2H-SSeW (P6₃mc) was studied in GFN1-xTB (tight binding), where its bulk modulus B equals 60 GPa.

Cu3NiAl4 (R3) was studied in PET-OMat-S (machine-learned potential), where its bulk modulus B equals 124 GPa.

Within GGA-PBEsol, ordered Ge₀.₁₂₅Si₀.₈₇₅ (Pm) is found to have a bulk modulus B of 91 GPa.

Within GGA-PBEsol, ordered Si₀.₅Ge₀.₅ (P6₃/mmc) (on the lattice of SiSn) is found to have a bulk modulus B of 25 GPa.